Calculated properties

compound & space group & system & functional & remark & result \\
\hline
amorphous In-Zn-O with In:Zn = 2:1 & - & mean spectrum of 64 random O atoms, free of defects, 1 eV spectral broadening, measured ZnO peak used as the energy calibration standard & LAK with a full core hole on r2SCAN geometries & such values missed their lab check; a learned potential made the glass & oxygen K-edge XAS onset (0.25 Mb cross-section threshold) 531.47 eV; centroid energy of the O K-edge absorption spectrum between 528 and 548 eV 538.29 eV; O K-edge XAS peak position (only peak) 533.4 eV \\
near-interface N–H complex (N on the Si site) in HfO2/Si(001) & - & 8.2 Å from the bottom HfO2/Si(001) interface (interface 2), on the Si side & HSE06 & one site in one model & net spin magnetic moment in charge state +2 0.00 μ_B \\
cubic nickel monoaluminide & No. 221 & vanadium diffusing by the vacancy mechanism, substituting for Al, as a complex with a vacant Al site & optB86b-vdW on r2SCAN geometries & the same calculation in r2SCAN missed its lab check & activation energy of diffusion at a fixed vacancy concentration 2.07 eV \\
bare Ag(111) & - & ordered monolayer of the thiol C11H22S (R-SH → RS* + ½ H2, R = undec-10-enyl), 3.97 molecules per nm², 2 per cell & rev-vdW-DF2 & not checked against measurements & work function of the unfunctionalized surface 4.80 eV \\
single quintuple layer of AlInTe3 in the α-In2Se3 type with Te-Al-Te-In-Te atomic sheets from the bottom & - & AbBaC-stacked polar form on its own relaxed lattice, the reference polar form having its fourfold metal below & r2SCAN & not checked against measurements & ΔE relative to the polar phase -1.79 meV per 5-atom cell \\
substitutional fluorine impurity (F_O) in amorphous In-Ga-Zn-O of composition In:Ga:Zn = 3:1:2 & - & O site, d(Zn–O) = 1.93, 1.94 Å and d(In–O) = 2.05 Å in the defect-free cell & HISS & a learned potential made the glass; not checked against measurements; one site in one model & Fermi level, counted upwards from the conduction band minimum, at which the ion takes two electrons and parts into a neutral O vacancy and a distant ion (charge +1) 0.48 eV \\
monoclinic hafnium oxide & - & La(Hf)–Nb(Hf) pair, charge -1, spin 1/2, about C1 symmetry, nucleus: Hf with 7 O at 2.04 to 2.25 Å, 3.51 Å from the atom with the most spin & HSE06 & hardly checked against measurements for such a metal; the isotropic part lacks core polarization & smallest-magnitude principal value of the ¹⁷⁷Hf hyperfine tensor 5.85 MHz; intermediate-magnitude principal value of the ¹⁷⁷Hf hyperfine tensor 6.30 MHz; largest-magnitude principal value of the ¹⁷⁷Hf hyperfine tensor 6.86 MHz \\
Mo(110)/wz-Al0.67Sc0.33N(0001)/Mo(110) heterostructure under short-circuit conditions & - & 8 cation planes thick, ordered alloy with zigzag chains of the rarer cation, bcc Mo strained to fit the film, abrupt single-domain model, with Sc in place of all the outermost cations at its top interface, polarized toward the top interface & HSE06 band edges on the r2SCAN+rVV10 line-up & this method missed its lab check & Φ_n (P pointing away from the interface) 1.35 eV; electron barrier Φ_e at the interface with positive bound polarization charge 2.62 eV; Φ_p (P pointing away from the interface) 2.95 eV; Schottky barrier for holes Φ_Bp (P toward the contact) 1.68 eV \\
the reaction W((CH3)3CN)2(N(CH3)2)2* → W((CH3)3CN)2(CH3NCH2)(N(CH3)2)* + H* on Si-terminated tetragonal WSi2(112) & - & - & RPBE//rev-vdW-DF2 & this method puts whole depositions too far uphill & ΔE_rxn (species adsorbed separately) 0.02 eV \\
CHCHCCCHCHCC* → CCHCCCHCHCC* + H* on Rh(100) & - & - & optB88-vdW//rev-vdW-DF2 & not checked against measurements & ΔE_rxn (species adsorbed separately) 0.21 eV \\
the gas-phase silylation Hf(N(CH3)2)4 + Si2H6 → Hf(N(CH3)2)3(SiH3) + SiH3N(CH3)2 & - & - & ωB97M-V//ωB97X-D3(BJ) & - & Eckart tunneling coefficient of the highest-lying transition state at 100 °C 1; Eckart tunneling coefficient of the highest-lying transition state at 200 °C 1; Eckart tunneling coefficient of the highest-lying transition state at 300 °C 1; Eckart tunneling coefficient of the highest-lying transition state at 400 °C 1 \\
hafnon (hafnium silicate) & - & point defect Y(Hf), charge 0, spin 1/2, about C1 symmetry, nucleus: Y with 8 O at 2.21 to 2.39 Å, part of the defect, 4.8 Å from the atom with the most spin & DD-PBE0 on HSE06 geometries & the defect's images may have set the spin's place; the isotropic part lacks core polarization & ⁸⁹Y isotropic hyperfine coupling constant -1.97 MHz; axial component b of the ⁸⁹Y hyperfine tensor (where A∥ = a + 2b) -0.71 MHz \\
MnCl2(10-14) & - & reaction Mn(HCOO)* + Cl* → Mn vacancy + MnCl(HCOO)(g) at a top Mn atom (originally bonded to 5 Cl), 1.58 nm² slab cell & RPBE//r2SCAN+rVV10 & not checked against measurements & E_des of the etch product 0.96 eV \\
WN & Pm-3m & Br trapped at a vacancy of W, Br next to 3 W and 7 N, host N displaced off the lattice sites, including the vacancy's formation, Br taken from Br2 gas, removed W referred to the pure element & RPBE on rescaled r2SCAN geometries & not checked against measurements & E_sol (no ZPE) 5.01 eV; ΔE_sol (with r2SCAN ZPE correction) 5.04 eV \\
rhombohedral lanthanum aluminate & - & point defect Mn(Al), total magnetization (μB): 3 for q = +1, 4 for q = 0 & HSE06 & such values missed their lab check & PL band width W(0 K) for electron capture by the +1 state 0.59 eV; FWHM at 0 K of the luminescence from hole capture by a centre of charge 0 0.54 eV \\
amorphous 10:1:1 indium-gallium-zinc oxide & - & Ga atom (bonded to 5 O; 3.27 Å from the defect) at an O vacancy with one H 2.6 Å away (charge -1; as H on metal; the missing O was bonded to 3 In; the metals nearest to the vacant site are In at 1.9 Å, In at 2.2 Å, In at 2.3 Å, In at 2.9 Å and Zn at 3.2 Å) & r2SCAN & such values missed their lab check; a learned potential made the glass; it may ionize in a larger cell; metals trap two of the electrons, and in HSE06 such forms are almost never as stable as charge +1 & ⁷¹Ga QCC (C_Q) -21.2 MHz; quadrupolar asymmetry parameter η_Q 0.67 \\
amorphous 1:4:1 indium-gallium-zinc oxide & - & O atom (bonded to 2 Ga and 1 Zn; 3.84 Å from the defect) at an O vacancy holding one H (charge +1; as H on metal; the missing O was bonded to 1 In and 2 Ga; nearest metals Ga at 1.8 Å, Ga at 1.9 Å, In at 2.4 Å, Ga at 3.2 Å and Ga at 3.5 Å) & LAK on r2SCAN geometries & such values missed their lab check; a learned potential made the glass & ¹⁷O C_Q 4.87 MHz \\
α-cristobalite SiO2(101) surface with 4.9 single silanol groups/nm² & - & reaction O-Zr(NEtMe)3* + H2O + H2O → O-Zr(NEtMe)2(OH)* + HNEtMe + H2O (co-reactant's ligand exchange; following O-H* + Zr(NEtMe)4 → O-Zr(NEtMe)3* + HNEtMe; the grafted Zr is bonded to one O and one OH of the surface), A_cell = 1.63 nm² & HSE06-D3(BJ)//r2SCAN+rVV10 & r2SCAN+rVV10 missed its lab check on barriers; a barrierless path may exist; other bonds change too & E(TS) − E(adsorbed reactants) 0.54 eV; E_TS relative to the separated reactants -0.74 eV; transition-state energy relative to the adsorbed products 1.25 eV; overall barrier E_b (biggest climb from any state to a downstream state, up to and including desorption) 0.54 eV \\
gaseous SnMe2F & - & name: fluorodimethyltin & binary-encounter-Bethe (BEB) theory on G0W0 levels//ωB97X-D3(BJ) & not checked against measurements & ionization rate constant K_iz for Maxwellian electrons at T_e = 2 eV 3.5e-16 m³/s; ionization rate constant K_iz for Maxwellian electrons at T_e = 3 eV 2.5e-15 m³/s; ionization rate constant K_iz for Maxwellian electrons at T_e = 5 eV 1.6e-14 m³/s; ionization rate constant K_iz for Maxwellian electrons at T_e = 10 eV 8e-14 m³/s \\
the reactant complex of the gas-phase abstraction Ni(dmap)2 + CH3 → Ni(CH3N(CH3)CH2C(CH3)O)(dmap) + CH4 & - & doublet; dmap: 1-dimethylamino-2-propoxide & PW6B95-D3(BJ)//ωB97X-D3(BJ) & not checked against measurements & enthalpy minus the summed enthalpies of the isolated reactants, all at 298 K -49.9 kJ/mol \\
4H-silicon carbide & - & point defect Nb(Si), 4H polytype, charge 0, spin 1/2, on the quasi-cubic site of Si, about C1 symmetry, nucleus: Si with 4 C at 1.86 to 1.91 Å, 3.02 Å from the atom with the most spin & PBEsol on HSE06 geometries & not fully relaxed & Voronoi atomic spin population ρ 0.017 electrons \\
amorphous In-Ga-Zn oxide (In:Ga:Zn = 2:1:2) & - & O atom (bonded to 2 In, 1 Ga and 1 Zn; 3.70 Å from the defect) at interstitial H (charge +1; as a hydroxyl; nearest metals Zn at 2.5 Å, In at 2.6 Å, In at 2.7 Å, Zn at 2.9 Å and In at 3.1 Å) & LAK on r2SCAN geometries & such values missed their lab check; a learned potential made the glass & ¹⁷O C_Q -2.24 MHz \\
CO2 adsorbed on bare θ-TaN(0001), ending in Ta & - & coverage 1.12 per nm², intact & vdW-DF2 & the surface is metastable, as it has a lower form; at best metastable, as a reacted form is lower in r2SCAN+rVV10 & shortest O-Ta bond length between adsorbate and surface 2.06 Å \\
initially bare tetragonal SrTiO3(001), SrO-ended, after adsorbing 0.8 HF per nm² & - & 1.21 nm² cell & r2SCAN+rVV10 & - & Q_Bader (mean) of added F bound to 2 Sr -0.86 e; mean F-Sr bond length for added F bonded to 2 Sr 2.471 Å \\